Formula	Case	Theory	Remark	Result
a-SiO2 with an OH site density of 4.1 sites/nm²	reaction O-H* + Ru(EtCp)(NC4H4) → O-Ru(NC4H4)* + EtCpH (Ru(EtCp)(NC4H4) = (ethylcyclopentadienyl)(pyrrolyl)ruthenium), supercell area of 1.45 nm²	optB88-vdW//r2SCAN+rVV10	r2SCAN+rVV10 missed its lab check on barriers; a lower path may exist; one patch of a glass that a learned potential made; the adsorbed and transition states count from slightly different forms of the surface; the reference surface relaxed to a lower form; the slab has a lower form	activation barrier (from the adsorbed state) 1.73 eV
H-covered Si(110) surface, apart from the reacting sites	reaction SiH3* + H* → SiH2* + H2(g) (elimination from an adsorbed fragment; the group's H leaves with the other site's H) at two bonded surface atoms (Ge-SiH3 and Ge-H), surface supercell of 1.25 nm²	rev-vdW-DF2//r2SCAN+rVV10	not checked against measurements; may be too high, as the path was followed without spin	activation barrier 1.98 eV
(111)-oriented Si with 100% of its top-layer atoms carrying one CH3 apiece	etch step (*Si)3Si(CH3) + HCl(g) → (*Si)2SiCl(CH3) + *SiH (HCl breaking the Si-Si back bond), in-plane cell area of 1.15 nm²	HSE06-D3(BJ)//r2SCAN+rVV10 with a ωB97M-V cluster correction	r2SCAN+rVV10 missed its lab check on barriers	activation barrier (from the adsorbed state) 2.27 eV; transition-state energy (relative to the separated reactants) 2.14 eV; reverse barrier 1.28 eV
β-Si3N4(0001) with 6.0 OH and 6.0 NH per nm²	reaction N-H* + HfCl4 → N-HfCl3* + HCl, 1.50 nm² cell	rev-vdW-DF2//r2SCAN+rVV10	r2SCAN+rVV10 missed its lab check on barriers; a higher saddle may lie on the way; a lower path may exist; includes a surface proton's move; other bonds change too; the slab has a lower form	activation barrier (from the adsorbed state) 2.56 eV